First-principles data

[r2SCAN+rVV10] one He atom on free-standing graphene with a six-atom hole (one ring): ΔE_ZPE from the free gas to the transition state for permeation = 0.021 eV
[r2SCAN+rVV10] one Ne atom on substrate-free graphene with a hexagonal six-vacancy cluster and O_C substitutions at its 6 rim sites: ΔE_ZPE from the free gas to the transition state for permeation = 0.013 eV
[r2SCAN+rVV10] one H2 molecule on free-standing graphene with a divacancy (remark: the molecule can also react with the sheet): ΔE_ZPE from the free gas to the transition state for permeation = 0.322 eV
[r2SCAN+rVV10] one NH3 molecule on free-standing monolayer h-BN with a ten-atom hole (two fused rings) whose 8 rim atoms each carry one H, the relaxed defect's two sides differ, and one is called the upper (remark: a lower path may be missing): ΔE_ZPE from the free gas to the transition state for permeation = 0.055 eV
[r2SCAN+rVV10] one H2 molecule on a defect-free, unsupported hexagonal SiO2 bilayer membrane: ΔE_ZPE from the free gas to the transition state for permeation = 0.079 eV